First-principles data

Task: estimate the PBE0-D3(BJ)//ωB97X-D3(BJ) result for the gas-phase reaction e + SiH(NCO) → NCO⁺ + SiH + 2e (remark: not checked against measurements).
Answer: minimum energy thermochemically required for the reaction at 0 K 16.38 eV

Task: estimate the r²SCAN result for an O atom (bonded to 2 In and 2 Zn; 3.95 Å from the defect) at interstitial H (charge -1; as a hydroxyl; nearest metals In at 2.3 Å, Zn at 2.4 Å, Zn at 2.5 Å, Zn at 2.5 Å and Zn at 2.6 Å) in amorphous In-Zn-O with In:Zn = 1:5 (remark: not checked against measurements; a learned potential made the glass; metals trap two of the electrons, and in HSE06 such forms are almost never as stable as charge +1; without the cell's charged background, about 0.2 eV higher per unit of positive charge; with the core hole its sign may differ).
Answer: initial-state ΔBE(O 1s) vs. the O mean in the defect-free film 0.11 eV and ΔEB(O 1s, initial state) with respect to the same site in the defect-free cell -0.89 eV

Task: estimate the a collision-limit estimate on ωB97M(2)//PBE0-D3(BJ) with Lindemann falloff result for the gas-phase reaction SiF2 → SiF + F (remark: not checked against measurements).
Answer: log10(k_max / s⁻¹) at 300 °C in 100 Pa N₂, with k_max an upper bound on the rate constant -48.2

Q: What does HSE06 on r2SCAN geometries give for an In atom (neighbours O at 2.06, 2.13, 2.17, 2.19, 2.21 and 2.43 Å; nearest metal Ga at 3.02 Å; 4.19 Å from the defect) at an O vacancy (charge +1; the missing O was bonded to 1 Ga and 3 Zn; nearest metals Ga at 1.6 Å, Zn at 2.0 Å, Zn at 2.7 Å, Zn at 2.8 Å and Ga at 3.6 Å) in InGaZnO₄ in the amorphous phase (remark: not checked against measurements; a learned potential made the glass; this method's Ga and In couplings were 30 to 70% too small in two measured radicals; the isotropic part lacks core polarization; this form is never the stable one in HSE06)?
A: The isotropic hyperfine parameter a for In-115 is 24.3 MHz, the principal hyperfine parameter Aii of ¹¹⁵In (smallest in magnitude) is 22.9 MHz, the ¹¹⁵In HFCC (intermediate-magnitude principal component) is 23.6 MHz and the ¹¹⁵In hyperfine coupling tensor principal component (largest in magnitude) is 26.4 MHz.

Q: What does r2SCAN ΔSCF on r2SCAN+rVV10 geometries give for a surface Mo atom (bonded to H and 10 Mo, and to Si of the adsorbate; 0.1 Å above the adsorbate-free surface's top heavy atom; one of 6 alike) beside intact adsorbed trisilylamine on clean Mo(110) surface (surface coverage 0.89 nm⁻²) (remark: its lab check passed, but had no case like this; partly dissociated, with a bond stretched by over 18%; at best metastable, as a reacted form is lower)?
A: The Mo 3d5/2 binding energy (referenced to the Fermi level, calibrated to one measured line) is 227.69 eV, the binding energy offset of the molybdenum 3d5/2 photoemission peak from the substrate's own peak is -0.20 eV, the Mo 3d5/2 XPS shift due to initial-state effects, measured from the substrate's own peak is -0.15 eV and the relaxation contribution to the Mo 3d5/2 chemical shift with respect to the substrate peak is -0.05 eV.

Q: What does rev-vdW-DF2//r2SCAN+rVV10 give for the reaction O(g) → O(surface) on H-terminated Si₀.₅Ge₀.₅(100)-(2×1) (one H per dimer atom) after adsorption of 3.3 O atoms/nm² (surface unit cell of 1.23 nm²) (remark: r2SCAN+rVV10 missed its lab check on metals; a rebuilt layer, which a real surface needn't reach; one random arrangement of the alloy)?
A: The mean energy of reaction for building up this coverage from zero is -6.74 eV.

Q: What does r2SCAN+rVV10 give for CO on rutile TiO₂(110) with a chlorinated surface of 2.6 terminal and 2.6 bridging Cl per nm² (non-dissociative adsorption, θ = 0.87 nm⁻²)?
A: The adsorbate net charge from Bader analysis is 0.01 e and the ΔE_vac on adsorption is -0.12 eV.

Q: What does HISS give for a near-interfacial V_O center in the Al₂O₃ (amorphous)/β-Ga₂O₃(2̄01) stack (2.6 Å into the amorphous Al2O3 from interface 2, at a site bonded to 3 Al, Fermi level at the VBM of β-Ga2O3, against O2 molecules) (remark: one site in one model; includes a wider rearrangement of the stack; not converged with the cell's size; a lower structure may be missing; not checked against measurements)?
A: The E_f (q = +2) is -2.54 eV.

Q: What does r2SCAN+rVV10 give for Al₀.₆₇Sc₀.₃₃N (wurtzite), Ga content 8.33% of cation sites (σ = 0, single SQS configuration, Al₂₈Sc₁₆Ga₄N₄₈)?
A: The average Born dynamical charge of N transverse to the c axis is -2.76 e and the mean Z*zz of N (z ∥ c) is -2.93 e.

Task: estimate the ωB97X-D3(BJ) result for gaseous Co(tmeda) (name: (tetramethylethylenediamine)cobalt) (remark: a ground state's spin is unsure).
Answer: ZPE 6.165 eV

Task: estimate the RPBE result for Mn_3/TiN(100) (clean surface) (no reaction with the surface) (remark: the same calculation in r2SCAN+rVV10 missed its lab check; its magnetic state differs between methods).
Answer: energy of the heaped or upright form less the flat-lying form -0.17 eV

Task: estimate the ωB97M-V/SMD//B3LYP-D4 result for Sn-O bond breaking by F⁻(aq) in SnO₂ modeled as a Sn(OH)₃-OSn(OH)₃ cluster (microsolvated by 2 extra waters, 1 mol/L etchant, metal binds the entering ligand first) (remark: this method missed its lab check; the change with temperature is unreliable; the metal has fewer neighbors than in many solids, so may react far more easily than its film; the metal may hold too few waters; ωB97M-V's barriers on metals are below measured ones; forms with a further bridge, which can be much lower, were left out).
Answer: effective activation Gibbs energy at 80 °C (maximum rise above the lowest preceding minimum, reactants included) 45.5 kJ/mol and base-10 logarithm of the per-bond Eyring rate in s⁻¹ at 80 °C and an etchant concentration of 1 mol L⁻¹ 6.1

Q: What does PBEsol give for Ta at the Σ5 (210)[001] symmetric tilt grain boundary in fcc Ir (one solute atom per 0.83 nm²) (remark: only its sign in r2SCAN was checked against measurements; the fracture surfaces are metastable)?
A: The Rice-Wang embrittlement energy per solute atom, signed negative for embrittlers and positive for cohesion enhancers, solute at its lowest-energy site on either fracture surface is -0.13 eV.

Q: What does RPBE//rev-vdW-DF2 give for the reaction Al(C2H5)(EtCp)* → Al(EtCp)* + C2H5* on Al/Co-terminated CoAl(110) (remark: this method puts whole depositions too far uphill; the program warned about an electronic state)?
A: The reaction energy for separately adsorbed reactants and products is -0.30 eV.

Q: What does r²SCAN give for a Ga atom (bonded to 5 O; 3.55 Å from the defect) at interstitial H (charge -1; as a hydroxyl; nearest metals Ga at 2.4 Å, Ga at 2.7 Å, In at 2.7 Å, Ga at 2.9 Å and Ga at 3.6 Å) in amorphous In-Ga-O with In:Ga = 1:5 (remark: not checked against measurements; a learned potential made the glass; metals trap two of the electrons, and in HSE06 such forms are almost never as stable as charge +1; includes a lasting rearrangement of the glass; without the cell's charged background, about 0.2 eV higher per unit of positive charge; with the core hole its sign may differ)?
A: The initial-state ΔBE(Ga 1s) vs. the Ga mean in the defect-free film is -0.16 eV and the ΔEB(Ga 1s, initial state) with respect to the same site in the defect-free cell is -0.02 eV.

Q: What does RPBE give for Al (Fm3̄m) (stretched along [110], otherwise unconstrained)?
A: The tensile Cauchy stress σ at a strain of 1% is 0.73 GPa, the tensile Cauchy stress σ at a strain of 2.5% is 1.69 GPa, the tensile Cauchy stress σ at a strain of 5% is 3.01 GPa, the tensile Cauchy stress σ at a strain of 7.5% is 3.87 GPa, the tensile Cauchy stress σ at a strain of 10% is 4.28 GPa and the tensile Cauchy stress σ at a strain of 12.5% is 4.47 GPa.

Task: estimate the RPBE-D3//r2SCAN+rVV10 result for AlMe2Cl adsorbed on GaN(10-10), with one OH on each top Ga and one H on each top N (non-dissociative adsorption, θ = 1.01 nm⁻²) (remark: not checked against measurements; counts from the monomer, though the vapour can be largely dimers).
Answer: energy of adsorption, negative when adsorption is favorable -1.60 eV

Task: estimate the TASK on r2SCAN geometries result for In2O3 (Ia-3) with Sn on 3.12% of the In sites (9.5×10²⁰ cm⁻³) (periodic array of neutral dopants, site beside 6 O, at the undoped r2SCAN lattice, site symmetry -3, no spin-orbit coupling) (remark: not checked against measurements; another form is close in energy, and other methods may prefer it).
Answer: ΔEV on doping (host-core aligned) -0.042 eV, retained spectral weight at the valence band maximum (VBM) 96 %, fraction of the valence band edge state on tin 0.1 %, shift of the conduction band minimum on doping, referenced to the host atomic cores -0.134 eV, retained spectral weight at the conduction band minimum (CBM) 99 % and Sn character of the CBM 2.8 %

Task: estimate the r2SCAN+rVV10 result for Mo on W's site beside O on Se's site in free-standing monolayer 2H-WSe2 (remark: not checked against measurements).
Answer: formation energy when neutral (from bcc Mo, O2 gas, bcc W and solid Se) -2.14 eV

Q: What does PBEsol give for the band of the Si-O stretch of O bonded to Hf and Si (mixed with the Hf-O stretch of O bonded to Hf and Si; motion of the slab's own bonds; one mode per cell) at the reacting site after the step O-Hf(C5H5)(NMe2)2* → O-HfH(C5H5)(NMe2)* + MeN=CH2 (earlier: HfCp(NMe2)3 binds at O-H and loses NMe2 as HNMe2) on α-cristobalite SiO₂(101) surface with 4.9 single silanol groups per nm² (1.6 nm² supercell) (remark: not checked against measurements; the product may have lower forms)?
A: The infrared intensity I⊥ (per cell, field perpendicular to the surface plane) is 380 km/mol.

Task: estimate the ωB97M(2)//PBE0-D3(BJ) result for the gas-phase reaction Al(Me-amd)(C2H5)2 → Al(C2H5)2 + Me-amd (Me-amd: N,N'-dimethylacetamidinate) (remark: not checked against measurements).
Answer: molar enthalpy of reaction at 298 K 508.8 kJ/mol

Q: What does PBE0-D3(BJ)/SMD//B3LYP-D4 give for the solution-phase reaction HCl + InCl₂(NH₂)(H₂O) → NH₃ + InCl₃(H₂O) (solvent: water) (1 M in pure H2O, no dissociation, no explicit solvent waters) (remark: checked against only a few measurements)?
A: The reaction Gibbs energy ΔrG at 25 °C is -38.2 kJ/mol.

Q: What does ωB97M-V//PBE0-D3(BJ) give for gaseous Ni(guan)2 (guan: N,N'-diisopropyl-2-dimethylamidoguanidinato) (remark: a ground state's spin is unsure)?
A: The energy of the triplet above the singlet is 15.2 kJ/mol.

Q: What does CCSD(T)//PBE0-D3(BJ) give for the gas-phase reaction CH3C(O)CHCCH2 → CH3CO + CH2CCH (remark: not checked against measurements)?
A: The molar enthalpy of reaction at 298 K is 315.9 kJ/mol.

Task: estimate the r2SCAN molecular dynamics result for the recoil ejection of N from the surface of bare AlN(10-10) (kick along the outward normal to the N atom, which has 4 N-Al bonds to the surface and lies 0.84 Å below the highest atom, 0.93 nm² cell at 0 K) (remark: not checked against measurements; from the kinematics of one elastic head-on hit from behind, so not a sputtering threshold).
Answer: minimum He projectile energy E_min for the threshold recoil 17.6 eV, minimum Ne projectile energy E_min for the threshold recoil 12.6 eV, minimum Ar projectile energy E_min for the threshold recoil 15.8 eV, minimum Kr projectile energy E_min for the threshold recoil 24.8 eV, minimum Xe projectile energy E_min for the threshold recoil 35.0 eV and critical electron-beam energy for recoil ejection 72.6 keV

Q: What does PBE0-D3(BJ)//ωB97X-D3(BJ) give for the gas-phase dissociative ionization e⁻ + GeMe2Br → GeMeBr + CH3⁺ + 2 e⁻ (remark: not checked against measurements)?
A: The minimum energy thermochemically required for the reaction at 0 K is 11.76 eV.

Q: What does r2SCAN+rVV10 give for SiMe3(NMe2) adsorbed on amorphous Si2N2O with 1.7 NH2, 3.4 OH and 3.4 NH per nm² (non-dissociative adsorption, θ = 0.85 nm⁻²) (remark: not checked against measurements; one small patch, and a learned potential made the glass; the surface is metastable, as it has a lower form)?
A: The energy of adsorption, negative when adsorption is favorable is -0.81 eV.

Q: What does r2SCAN ΔSCF on r2SCAN+rVV10 geometries give for a Mo atom (in ClMoO2; bonded to 2 O and Cl, and to 2 Pd of the surface) of the adsorbed product of the step MoO2Cl2 → MoO2Cl* + Cl* on clean Pd(111) surface (surface coverage 0.95 nm⁻²) (remark: not checked against measurements; the product may have lower forms; less sure for a transition metal in a compound)?
A: The Mo 3d5/2 CLS (reference: Mo bonded to 2 O and 2 Cl in MoO₂Cl₂ gas, adsorbate-free surface WF added) is -4.52 eV, the ΔE_initial(Mo 3d5/2) relative to Mo bonded to 2 O and 2 Cl in MoO₂Cl₂(g), after adding the work function Φ of the adsorbate-free surface is -1.08 eV and the final-state (screening) part of the Mo 3d5/2 shift (relative to Mo bonded to 2 O and 2 Cl in gaseous MoO2Cl2, after adding the adsorbate-free surface's work function) is -3.44 eV.

Task: estimate the PBEsol result for indium as a solute on the (100) face of Cu (Fm3̄m) ((9 1̄ 1) vicinal without reconstruction, 11.4 Å wide terraces separated by steps running along [011], In–In spacing 7.6 Å parallel to the steps, with respect to In replacing an outermost-layer Cu atom midway between steps) (remark: not checked against measurements).
Answer: E_site (solute replacing Cu at the step edge) -0.05 eV, E_site (solute replacing top-layer Cu at the step foot) 0.28 eV, E_site (solute adatom attached to the step, μ_Cu = E_bulk per atom) 0.10 eV and energy of the terrace adatom site, with the extra Cu atom at its bulk chemical potential 0.46 eV

Q: What does harmonic transition-state theory on optB88-vdW//rev-vdW-DF2 give for the reaction Ru(Me-amd)(CO)* → Ru(CO)* + Me-amd* on Ru(0001) (Me-amd: N,N'-dimethylacetamidinate) (remark: the same calculation in rev-vdW-DF2 missed its lab check on barriers)?
A: The log10 of the forward rate constant in s⁻¹ at 200 °C is 8.0, the log10 of the forward rate constant in s⁻¹ at 300 °C is 8.9, the log10 of the forward rate constant in s⁻¹ at 400 °C is 9.5 and the log10(k_rev/s⁻¹) at 300 °C, per site at unit coverages is 11.1.

Task: estimate the ωB97M-V//ωB97X-D3(BJ) result for the gas-phase dissociation Ni(CO)3(NMe3) → Ni(CO)2(NMe3) + CO (remark: not checked against measurements).
Answer: bond cleavage energy at 0 K 0.98 eV

Q: What does optB88-vdW//rev-vdW-DF2 give for an adlayer of CH3C on Sc/Si-terminated ScSi(010) (axes c < a < b) (1.16 nm² cell) (remark: not checked against measurements)?
A: The E_f per adsorbate at 0.9 nm⁻² (average, referenced to CH₄(g) and H₂(g)) is 1.92 eV, the E_f per adsorbate at 1.7 nm⁻² (average, referenced to CH₄(g) and H₂(g)) is 1.83 eV, the E_f per adsorbate at 2.6 nm⁻² (average, referenced to CH₄(g) and H₂(g)) is 1.87 eV, the E_f per adsorbate at 3.4 nm⁻² (average, referenced to CH₄(g) and H₂(g)) is 1.86 eV, the E_f per adsorbate at 4.3 nm⁻² (average, referenced to CH₄(g) and H₂(g)) is 1.86 eV and the E_f per adsorbate at 5.2 nm⁻² (average, referenced to CH₄(g) and H₂(g)) is 1.87 eV.